* SrB2S4 (space group P21/c), Be on B's site, site 4e at 0.47 0.58 0.57, in the growth that favours it most: r2SCAN with HSE06 band edges (remark: further charges may be stable) formation energy with the Fermi level at midgap -0.19 eV
* antiperovskite K3OI, O-site N (NO), at the allowed chemical potentials that minimize its formation energy: r2SCAN+rVV10 with HSE06 band edges formation energy with the Fermi level at midgap 2.54 eV
* ordered Sn0.875Ge0.125O2 (space group Immm), Ge vacancy (VGe), at the allowed chemical potentials that minimize its formation energy: r2SCAN with HSE06 band edges formation energy with the Fermi level at midgap 8.67 eV
* CdCu2GeTeS3 (space group Cm), S-on-Te antisite (STe), at the allowed chemical potentials that minimize its formation energy: r2SCAN with HSE06 band edges (remark: Its formation energy is below zero at every Fermi level, so either the crystal takes up this defect in bulk, or a competing phase that would limit it isn't listed) formation energy with the Fermi level at midgap -0.15 eV
* AgCuCdSiTe4 (space group I-4), N on Te's site, in the growth that favours it most: r2SCAN+rVV10 with HSE06 band edges formation energy with the Fermi level at midgap 3.31 eV
* Cu2BaO2 (space group I41/amd), Ba-site K (KBa), at the allowed chemical potentials that minimize its formation energy: r2SCAN with HSE06 band edges formation energy with the Fermi level at midgap -0.51 eV
* RhSb2 (rhodium diantimonide) (space group P21/c), Sb-site Ge (GeSb), Wyckoff site 4e at 0.16, 0.14, 0.83, growth conditions giving the lowest defect formation energy: r2SCAN with HSE06 band edges formation energy with the Fermi level at midgap 0.39 eV
* AgSnO5P (space group C2/c), Sn-on-Ag antisite (SnAg), reservoirs: phases into which the host would decompose: r2SCAN with HSE06 band edges (remark: further charges may be stable) formation energy with the Fermi level at midgap 2.86 eV